compound & symmetry & case & theory & result & expt. \\
\hline
TiSe$_{2}$O$_{6}$ & Pa-3 & - & HSE06 hybrid DFT & calculated band-gap energy 4.28 eV & - \\
ZnCaGeO$_{4}$ & I-4 & - & HSE06 hybrid DFT & calculated band-gap energy 4.63 eV & - \\
lithium hexachloroniobate & R-3 & temperature: 600, doping: 21 & scattering in proportion to the density of states in r²SCAN with spin-orbit coupling & Seebeck coefficient α with DOS-proportional scattering at an n-type doping level of 10²¹ cm⁻³ and 600 K -115 uV/K; thermoelectric power for 10²¹ holes/cm³ at 600 K assuming a relaxation time inversely proportional to the density of states 141 uV/K & - \\
Cu2CdO2 & C222 & - & HSE06 hybrid DFT & V/N 14.7 Å³ per atom & - \\
LaZnPO & R-3m & - & r2SCAN meta-GGA & total magnetic moment per atom 0.00 Bohr magnetons per atom & - \\
CuYbAs & P6$_{3}$/mmc & - & HSE06 hybrid DFT & calculated minimum direct energy gap 0.95 eV & - \\
Li$_{4}$O$_{2}$H$_{2}$Se & C2/m & - & r²SCAN+D4 & V/N 13.3 Å³ per atom & - \\
Al$_{3}$ZnPt$_{2}$ & Pn-3m & - & r²SCAN+rVV10, from the optical spectrum & free-carrier plasma energy 6.96 eV & - \\
AlCd$_{2}$KO$_{4}$ & I-42m & wavelength: 1064 & crystal optics for second-harmonic generation (r²SCAN's bands, shifted to HSE06's gap) & birefringent walk-off at the best phase-matching orientation for a 1064 nm pump 2.2 deg; birefringence at a wavelength of 1064 nm 0.084; shortest phase-matching SHG output wavelength 483 nm & - \\
KNa4I4Cl & I4/m & - & r2SCAN meta-GGA & ε$_{inf}$ 2.99 & - \\
NbTaO$_{4}$Br$_{2}$ & Cm & - & HSE06+D3 & calculated minimum direct energy gap 2.93 eV; density 5.82 g/cm^3; E$_{hull}$ (compound itself excluded from the hull) 48 meV atom⁻¹ & - \\
Al$_{4}$Pt$_{4}$Mg & R-3m & - & GGA-PBE & V/N 15.9 Å³ per atom & - \\
tin telluride & Pm-3m & - & r²SCAN, for the best-conducting or the mean polarisation & lowest plasmon energy ħω_p (highest-conductivity or averaged polarization) 15.54 eV & - \\
SrLiN & P4$_{2}$/mmc & - & r2SCAN meta-GGA & V/N 18.0 Å³ per atom & - \\
CsGeH$_{3}$ & R3m & - & r2SCAN meta-GGA & E$_{form}$ -0.20 eV/atom & - \\
CdNaF$_{3}$ & Pnma & - & r2SCAN meta-GGA & total magnetic moment per atom 0.00 Bohr magnetons per atom & - \\
InMo$_{2}$Ti$_{3}$ & P4/mmm & - & isotropic Eliashberg theory in PBEsol & T$_{c}$ (isotropic Migdal–Eliashberg) 3.0 K & - \\
NbNaOF$_{4}$ & Cc & - & HSE06 hybrid DFT & calculated minimum direct energy gap 6.20 eV & - \\
NbAg$_{3}$S$_{4}$ & P-43m & temperature: 300, bands: hse06, doping: 19 & Boltzmann transport at a constant relaxation time (r²SCAN's bands fitted to HSE06's, with spin-orbit coupling) & thermoelectric power from the band structure alone for 10¹⁹ electrons/cm³ at 300 K -433 uV/K; electron conductivity effective mass at 300 K and a carrier concentration of 10¹⁹ cm⁻³ 1.47 m₀; n-type complexity factor N$_{v}$*K* at 300 K and n = 10¹⁹ cm⁻³ 2.7; maximum n-type power factor at 300 K (τ = 10 fs) 13.5 μW/(cm K²); doping-optimised n-type power factor along the most favourable axis at 300 K for a 10 fs scattering time 13.5 μW/(cm K²); thermoelectric power factor (PF) anisotropy ratio, best/worst axis, with electron doping optimized for the best axis (T = 300 K) 1.0 & - \\
AgLi$_{3}$Te$_{4}$ & Pnma & - & HSE06 hybrid DFT & calculated band-gap energy 1.59 eV & - \\
Al$_{2}$Ni$_{2}$Ge & P-3m1 & - & r2SCAN meta-GGA & lowest Drude plasma frequency in any crystal direction 3.51 eV; maximum directional plasma frequency ω$_{p}$,max 6.15 eV; root-mean-square Fermi speed ⟨v_F²⟩^(1/2) 7.88 10⁵ m/s; ρλ figure of merit 13.7 10⁻¹⁶ Ω m²; (ρλ)_min (best transport axis) 10.7 10⁻¹⁶ Ω m²; ρλ along the worst axis 31.1 10⁻¹⁶ Ω m² & - \\
Li2SrNi2N2 & Cmmm & - & r²SCAN+rVV10 & spin polarization of the current (negative for minority spin) 0.0 %; root-mean-square Fermi speed ⟨v_F²⟩^(1/2) 5.63 10⁵ m/s; lowest Drude plasma frequency in any crystal direction 1.44 eV; ρλ figure of merit 12.5 10⁻¹⁶ Ω m²; (ρλ)_min (best transport axis) 4.5 10⁻¹⁶ Ω m²; ρλ along the worst axis 140.4 10⁻¹⁶ Ω m² & - \\
AlKSiO$_{4}$ & I-4 & - & r2SCAN meta-GGA & E$_{form}$ -3.00 eV/atom & AlKSiO4 (kaliophilite): formation enthalpy = -2121.3 kJ/mol, or -3.1408 eV/atom (298 K) \\
SnPd$_{2}$Sb & P-6m2 & - & GGA-PBEsol & V/N 19.9 Å³ per atom & - \\